Simulation summary

PBE0-D3(BJ)/SMD//B3LYP-D4 with 12 explicit outer waters run on the aqueous equilibrium [Cd(C2H3O2)(H2O)5]⁺ + C2H3O2⁻ ⇌ [Cd(C2H3O2)2(H2O)3] + 2 H2O, ligand, in any protonation state: acetate (remark: the same calculation in ωB97M-V/SMD missed its lab check; the method's mean absolute error on like measurements is 3.3 log units) finished: log10 of the binding constant at 25 °C = 3.3
r²SCAN+rVV10//rev-vdW-DF2 run on the reaction Cu(P(CH3)3)(acac)* → Cu(CH3C(O)CHC(CH2)O)(P(CH3)3)* + H* on Al-terminated θ-CuAl2(001) precovered with 5.5 CH3 per nm², 1.83 nm² cell, acac: acetylacetonate (remark: the same calculation in rev-vdW-DF2 missed its lab check on clean surfaces' barriers; the surface itself rearranges; the layer rearranges into a higher form than its reference, and a lower one may exist) finished: energy of the transition state relative to the gas-phase reactant = -1.78 eV, energy of the transition state less that on the clean surface, both relative to the gas = 0.38 eV